Simulation summary

At the DFT-PBE level, Hf₄CN(100) (Cmmm) (film thickness 11.4 Å) shows a surface energy σ of 2.4 J/m².

According to DFT (LDA), In₃PAs₂(100) (C2) (film thickness 18.9 Å) has a surface energy σ of 0.7 J/m².

At the DFT-PBEsol level, PdNiSi₄(112̄0) (R3̄m) (film thickness 5.9 Å) shows a surface energy σ of 1.3 J/m².

At the DFT-r2SCAN level, the (11-20) surface of Ga2AlAs3 (P3m1) (6.0 Å film) shows a surface energy σ of 0.8 J/m².

At the DFT-r2SCAN level, NbVCO(112̄0) (R3m) (film thickness 7.6 Å) shows a surface energy σ of 2.5 J/m².

At the DFT-PBE level, the (11-20) surface of GaInSb2 (P3m1) (8.8 Å film) (remark: doubtful: it includes the strain energy of another functional's geometry) shows a surface energy σ of 0.3 J/m².

At the DFT-PBEsol level, CuO(101) (P4₂/mmc) (film thickness 7.6 Å) shows a surface energy σ of 0.7 J/m².

At the optB88-vdW level, TiPd₂Ag(100) (Pmmn) (film thickness 9.2 Å) (remark: doubtful: it includes the strain energy of another functional's geometry) shows a surface energy σ of 1.6 J/m².

According to revTPSS, AlP(0001) (R3̄m) (film thickness 13.2 Å) has a surface energy σ of 1.6 J/m².

At the DFT-PBE level, In₂GaAsSb₂(010) (Imm2) (film thickness 20.2 Å) shows a surface energy σ of 0.4 J/m².

At the PET-OMat-S (machine-learned potential) level, the (110) surface of NbRu2Al (Fm-3m) (6.6 Å film) shows a surface energy σ of 2.5 J/m².

At the DFT-PBE level, the (11-20) surface of MgZrSb2 (R-3m) (8.1 Å film) shows a surface energy σ of 0.7 J/m².

At the EAM (force field) level, PtAu(112̄0) (P6̄m2) (film thickness 7.0 Å) shows a surface energy σ of 0.8 J/m².

According to DFT-PBEsol, FeCo₄(100) (C2/m) (film thickness 10.7 Å) has a surface energy σ of 2.9 J/m².

At the DFT-PBEsol level, GaAlNAs(112̄0) (P3m1) (film thickness 7.0 Å) shows a surface energy σ of 0.1 J/m².

At the PET-OMAD-S (machine-learned potential) level, the (11-20) surface of In4GaSb5 (R3m) (4.6 Å film) shows a surface energy σ of 0.4 J/m².

At the DFT-r2SCAN level, the (010) surface of TiNiGe2 (Pmn21) (11.5 Å film) shows a surface energy σ of 1.2 J/m².

According to DFT-r2SCAN, rock-salt CaSe(001) (film thickness 11.8 Å) (remark: doubtful: it includes the strain energy of another functional's geometry) has a surface energy σ of 0.4 J/m².

At the PET-MAD-S 1.6 (machine-learned potential) level, Ir₂Cu(101) (I4/mcm) (film thickness 7.1 Å) shows a surface energy σ of 1.5 J/m².

According to DFT-PBE, zinc-blende CdO(110) (film thickness 10.8 Å) (remark: doubtful: it includes the strain energy of another functional's geometry) has a surface energy σ of 0.7 J/m². In the lab, CdO (Fm-3m) shows a mean surface energy of 0.5 J/m² (rough surface enthalpy from heat of dissolution of powder, heat of solution calorimetry).

According to DFT-PBE, rock-salt ScN(001) (Fm3̄m) (film thickness 15.7 Å) (remark: doubtful: it includes the strain energy of another functional's geometry) has a surface energy σ of 1.2 J/m².

According to DFT-r2SCAN, Ta₂WMoSi₈(010) (Cmm2) (film thickness 12.0 Å) has a surface energy σ of 2.2 J/m².

At the DFT-PBEsol level, CoNiSi₄(101̄0) (R3̄m) (film thickness 6.5 Å) shows a surface energy σ of 2.0 J/m².

According to RPBE, rock-salt YN(001) (Fm3̄m) (film thickness 7.3 Å) (remark: doubtful: it includes the strain energy of another functional's geometry) has a surface energy σ of 0.8 J/m².

According to DFT (LDA), AlSb(110) (Cmcm) (film thickness 8.4 Å) (remark: doubtful: it includes the strain energy of another functional's geometry) has a surface energy σ of 0.6 J/m².

At the DFT-PBEsol level, MgSnO₂(010) (P2₁/m) (film thickness 5.3 Å) shows a surface energy σ of 0.9 J/m².

According to PET-OMat-S (machine-learned potential), β-Y₂Si₂O₇(110) (C2/m) (film thickness 16.3 Å) has a surface energy σ of 0.9 J/m².

According to DFT-PBE, WGe₂(100) (I4/mmm) (film thickness 8.3 Å) (remark: doubtful: it includes the strain energy of another functional's geometry) has a surface energy σ of 1.9 J/m².

At the DFT (LDA) level, thortveitite-type In₂Si₂O₇(110) (film thickness 5.2 Å) (remark: doubtful: it includes the strain energy of another functional's geometry) shows a surface energy σ of 1.3 J/m².

According to DFT-PBE, RuNiAl₂(110) (P4/mmm) (film thickness 4.2 Å) (remark: doubtful: it includes the strain energy of another functional's geometry) has a surface energy σ of 2.0 J/m².

At the DFT-PBE level, the (100) surface of D022-TiGa3 (I4/mmm) (3.8 Å film) shows a surface energy σ of 1.4 J/m².

At the MEAM (force field) level, bcc Fe(001) (Im3̄m) (film thickness 4.2 Å) shows a surface energy σ of 2.5 J/m². In the lab, Fe (Im-3m) shows a mean surface energy of 2.17 J/m².